crystal; symmetry; theory; r2SCAN-calculated gap including spin-orbit effects [eV]
SbPO2F6; P-1; r²SCAN + SOC; 5.63
AcB2O4Br; P-1; r²SCAN + SOC; 5.24